Calculated properties

crystal	space group	case	theory	result
GaN	P63mc	ordered alloy with Si on 1 of 8 Ga sites, wurtzite structure, neutral Ga7SiN8 cell of symmetry P3m1, in tension along [0001], other stresses relaxed	DFT-r2SCAN	transverse strain (perpendicular to the load and to [2-1-10], at 12.5% tensile strain) -2.0 %; transverse strain (perpendicular to the load and to [2-1-10], at 13.1% tensile strain) -2.0 %; transverse strain (perpendicular to the load and to [2-1-10], at 13.8% tensile strain) -2.1 %; transverse strain (perpendicular to the load and to [2-1-10], at 15% tensile strain) -2.0 %
tetragonal SnO2	P4_2/mnm	rutile-type, [001] uniaxial tension, all other stress components relaxed	DFT-r2SCAN	transverse strain (perpendicular to the load and to [100], at 1% tensile strain) -0.3 %; transverse strain (perpendicular to the load and to [100], at 2.5% tensile strain) -0.9 %; transverse strain (perpendicular to the load and to [100], at 5% tensile strain) -1.7 %; transverse strain (perpendicular to the load and to [100], at 7.5% tensile strain) -2.5 %; transverse strain (perpendicular to the load and to [100], at 10% tensile strain) -3.2 %; transverse strain (perpendicular to the load and to [100], at 12.5% tensile strain) -4.0 %
GaAs	F-43m	ordered Sn-for-Ga substitution (1 per 8 Ga sites), charge-neutral Ga7SnAs8 cell with F-43m symmetry, under [111] uniaxial tensile stress, remaining stresses zero	DFT-r2SCAN	transverse strain (along [1-10], at 1% tensile strain) -0.3 %; transverse strain (along [1-10], at 2.5% tensile strain) -0.7 %; transverse strain (along [1-10], at 5% tensile strain) -1.2 %; transverse strain (along [1-10], at 7.5% tensile strain) -1.6 %; transverse strain (along [1-10], at 10% tensile strain) -1.9 %; transverse strain (along [1-10], at 12.5% tensile strain) -2.2 %
cubic CdS	F-43m	tensile loading in the [111] direction, uniaxial stress state	DFT-r2SCAN	transverse strain (along [1-10], at 1% tensile strain) -0.3 %; transverse strain (along [1-10], at 2.5% tensile strain) -0.8 %; transverse strain (along [1-10], at 5% tensile strain) -1.5 %; transverse strain (along [1-10], at 7.5% tensile strain) -2.2 %; transverse strain (along [1-10], at 10% tensile strain) -2.8 %; transverse strain (along [1-10], at 12.5% tensile strain) -3.3 %